The reaction O-Ge(OEt)3* + H2O → O-Ge(OH)(OEt)2* + EtOH (co-reactant's ligand exchange; following O-H* + Ge(OEt)4 → O-Ge(OEt)3* + EtOH; the grafted Ge is bonded to one O of the surface) on (101) face of α-cristobalite (SiO₂) bearing 4.9 single silanols (≡Si–OH) per square nanometre (in-plane supercell area of 1.63 nm²) was studied in transition-state theory on HSE06-D3(BJ)//r2SCAN+rVV10 with a ωB97M-V cluster correction (remark: r2SCAN+rVV10 missed its lab check on barriers; a higher saddle may lie on the way; the products lie above the transition state), where its log10 of the rate of crossing the barrier in s⁻¹ (from the gas at 1 Torr, per free site, 100 °C) equals -3.1, its log10 of the rate of crossing the barrier in s⁻¹ (from the gas at 1 Torr, per free site, 200 °C) equals -2.3, its log10 of the rate of crossing the barrier in s⁻¹ (from the gas at 1 Torr, per free site, 300 °C) equals -1.8, its log10 of the rate of crossing the barrier in s⁻¹ (from the gas at 1 Torr, per free site, 400 °C) equals -1.5, its log10 of the rate constant of crossing the barrier in s⁻¹ (from the adsorbed state, 100 °C) equals -0.9 and its log10 of the rate constant of crossing the barrier in s⁻¹ (from the adsorbed state, 200 °C) equals 1.7.
The etch step (*Ge)GeF3 + H2O(g) → *GeH + GeF3(OH)(g) (H2O breaking the last Ge-Ge back bond; once the site has reacted with 2 F2) on (111) surface of germanium with every outermost atom terminated by a single fluorine atom (simulation cell of 1.25 nm²) was studied in transition-state theory on r2SCAN+rVV10 (remark: this method missed its lab check on barriers; a higher saddle may lie on the way; an adsorbed atom starts beneath the surface; other bonds change too), where its log10 of the rate of crossing the barrier in s⁻¹ (from the gas at 1 Torr, per free site, 250 °C) equals 1.8, its log10 of the rate of crossing the barrier in s⁻¹ (from the gas at 1 Torr, per free site, 600 °C) equals 2.0, its log10 of the rate constant of crossing the barrier in s⁻¹ (from the adsorbed state, 25 °C) equals 0.3, its log10 of the rate constant of crossing the barrier in s⁻¹ (from the adsorbed state, 250 °C) equals 6.1 and its log10 of the rate constant of crossing the barrier in s⁻¹ (from the adsorbed state, 600 °C) equals 9.2.